Within BEEF-vdW, Sc substituting for Ca in Ca2Pd6As3 (P31m) (1 in 6) is found to have a near-Fermi-level density of states (DOS, window half-width ≈ 0.4 eV) of 0.384 states/eV per atom.

A neutral B vacancy in tungsten diboride (R-3m) (36-atom cell) was studied in DFT-HSE06, where its near-Fermi-level density of states (DOS, window half-width ≈ 0.4 eV) equals 0.177 states/eV per atom.

A substitutional Au impurity at the Sn site in niggliite (PtSn) (1 in 16) was studied in DFT-HSE06, where its near-Fermi-level density of states (DOS, window half-width ≈ 0.4 eV) equals 0.302 states/eV per atom.

Within DFT-PBEsol, Sc<sub>4</sub>PSe<sub>2</sub>S (P2/m) is found to have a near-Fermi-level density of states (DOS, window half-width ≈ 0.4 eV) of 0.444 states/eV per atom.

Within r2SCAN+SOC, a substitutional Ge impurity at the Si site (site 1 of 2) in NbTi<sub>2</sub>Si<sub>2</sub>C<sub>5</sub> (P3m1) (1 in 8) is found to have a near-Fermi-level density of states (DOS, window half-width ≈ 0.4 eV) of 0.307 states/eV per atom.

La substituting for Pu in PuNi2Si2 (I4/mmm) (1 in 8) was studied in DFT-PBEsol, where its near-Fermi-level density of states (DOS, window half-width ≈ 0.4 eV) equals 1.639 states/eV per atom, its spin polarization around the Fermi energy equals 6.93 %, its total magnetization of the cell equals 5.087 μ_B and its largest on-site spin moment equals 4.737 μ_B.

Within DFT-HSE06, neutral antisite Yb on the Cd sublattice in intermetallic YbCu<sub>4</sub>Cd (F-43m) (24-atom cell) (remark: doubtful) is found to have a near-Fermi-level density of states (DOS, window half-width ≈ 0.4 eV) of 0.351 states/eV per atom.

Within DFT-r2SCAN, a neutral Ni vacancy (4-fold site) in platinum nickel boride (Pt<sub>2</sub>Ni<sub>3</sub>B<sub>2</sub>) (C2/m) (35-atom cell) is found to have a near-Fermi-level density of states (DOS, window half-width ≈ 0.4 eV) of 0.544 states/eV per atom.

In<sub>3</sub>Ga<sub>3</sub>N<sub>5</sub>As (Cm) was studied in DFT-PBEsol, where its near-Fermi-level density of states (DOS, window half-width ≈ 0.4 eV) equals 0.082 states/eV per atom.

Co substituting for Rh in SrRhAuGa2 (Cmme) (1 in 6) was studied in DFT-HSE06, where its near-Fermi-level density of states (DOS, window half-width ≈ 0.4 eV) equals 0.326 states/eV per atom.

A substitutional Ag impurity at the Cu site in intermetallic TiNb<sub>3</sub>Co<sub>7</sub>Cu (R3m) (1 in 4) was studied in r2SCAN+rVV10, where its near-Fermi-level density of states (DOS, window half-width ≈ 0.4 eV) equals 1.272 states/eV per atom.

Within DFT (LDA), a substitutional Hf impurity at the Al site in nickel(II) aluminate (I4<sub>1</sub>/amd) (1 in 8) is found to have a near-Fermi-level density of states (DOS, window half-width ≈ 0.4 eV) of 0.460 states/eV per atom, a spin polarization around the Fermi energy of -98.88 %, a total magnetization of the cell of 7 μ_B and a largest on-site spin moment of 1.456 μ_B.

intermetallic La<sub>12</sub>Y<sub>3</sub>Sc (P4/mmm) was studied in DFT-r2SCAN, where its near-Fermi-level density of states (DOS, window half-width ≈ 0.4 eV) equals 1.429 states/eV per atom.

A neutral Pd vacancy (site 3 of 5) in intermetallic MnPd<sub>14</sub>Cu (P4/mmm) (32-atom cell) was studied in DFT (LDA), where its near-Fermi-level density of states (DOS, window half-width ≈ 0.4 eV) equals 1.437 states/eV per atom, its spin polarization around the Fermi energy equals 7.06 %, its total magnetization of the cell equals 9.768 μ_B and its largest on-site spin moment equals 3.787 μ_B.

Within vdW-DF, yttrium zinc silicide (Y<sub>3</sub>Zn<sub>2</sub>Si<sub>4</sub>) (C2/m) is found to have a near-Fermi-level density of states (DOS, window half-width ≈ 0.4 eV) of 0.307 states/eV per atom.

Within BEEF-vdW, Sr3Ca4Zn (P4/mmm) is found to have a near-Fermi-level density of states (DOS, window half-width ≈ 0.4 eV) of 1.210 states/eV per atom.

A neutral Bi vacancy in barium bismuth arsenide (Ba<sub>5</sub>BiAs<sub>2</sub>) (I4/mcm) (32-atom cell) was studied in DFT-r2SCAN (remark: doubtful: the average over energy may be far from the value at the Fermi level itself, and can even change the other way), where its near-Fermi-level density of states (DOS, window half-width ≈ 0.4 eV) equals 0.546 states/eV per atom.

intermetallic Hf<sub>9</sub>In<sub>2</sub>Al (P4/mmm) was studied in optB88-vdW, where its near-Fermi-level density of states (DOS, window half-width ≈ 0.4 eV) equals 0.845 states/eV per atom.

A neutral In vacancy in intermetallic CaAuAgIn (F-43m) (32-atom cell) was studied in DFT-PBEsol, where its near-Fermi-level density of states (DOS, window half-width ≈ 0.4 eV) equals 0.367 states/eV per atom.

Within DFT-PBEsol, intermetallic MgY<sub>2</sub>Al (P4/mmm) is found to have a near-Fermi-level density of states (DOS, window half-width ≈ 0.4 eV) of 0.734 states/eV per atom.

A neutral Te vacancy (next to 2 Rh, 1 Ru and 1 Te) in RuRhTe4 (P21/c) (24-atom cell) was studied in TM, where its near-Fermi-level density of states (DOS, window half-width ≈ 0.4 eV) equals 0.395 states/eV per atom.

Within DFT-PBEsol, Zn substituting for Pt in RuPtNiAl3 (P4mm) (1 in 4) is found to have a near-Fermi-level density of states (DOS, window half-width ≈ 0.4 eV) of 0.348 states/eV per atom.

Within MS1, a neutral Pd vacancy in L12 YPd<sub>3</sub> (Pm-3m) (32-atom cell) is found to have a near-Fermi-level density of states (DOS, window half-width ≈ 0.4 eV) of 0.596 states/eV per atom.

Neutral antisite Ru on the La sublattice (site 4 of 8) in intermetallic La<sub>4</sub>RuGa<sub>2</sub> (P1) (28-atom cell) was studied in OFR2 (remark: doubtful: a reported test of magnetic order or of stability may not show what is said of it), where its near-Fermi-level density of states (DOS, window half-width ≈ 0.4 eV) equals 0.861 states/eV per atom.